Simulation summary

- tetragonal TiAl (space group P4/mmm, no. 123), L1₀ structure, shear on the (110) plane in the [1-10] direction, all other stress components relaxed: r2SCAN (remark: run without spin, though a magnetic state lies lower at the highest stress) shortest Ti-Al distance (among the unstrained crystal's neighbours, at the highest stress) 2.76 Å, longest Ti-Al distance (among the unstrained crystal's neighbours, at the highest stress) 3.05 Å, shortest Ti-Ti distance (among the unstrained crystal's neighbours, at the highest stress) 2.74 Å, longest Ti-Ti distance (among the unstrained crystal's neighbours, at the highest stress) 2.81 Å, shortest Al-Al distance (among the unstrained crystal's neighbours, at the highest stress) 2.74 Å, longest Al-Al distance (among the unstrained crystal's neighbours, at the highest stress) 2.81 Å